DFT results

| compound | symmetry | functional | Debye temperature Θ<sub>D</sub> from the average sound velocity [K] |
|---|---|---|---|
| La2NiSb | Pnma | PBEsol | 217.6 |